First-principles data

At the PBE+D3(BJ) level, WHf2MoS5Se3 (Pm) shows a near-Fermi-level density of states (DOS, window half-width ≈ 0.4 eV) of 0.539 states/eV per atom and a ΔE_mix vs. Pm WMo₃S₅Se₃ and Pm WHf₃S₅Se₃ of 65.56 meV atom⁻¹.

According to DFT (PBEsol), a neutral missing Hg atom in HgSe (I4̄m2, #119) ((001) biaxial strain ε = -0.75%, 32-atom cell, Se-rich limit) has a ΔEf of 1.44 eV.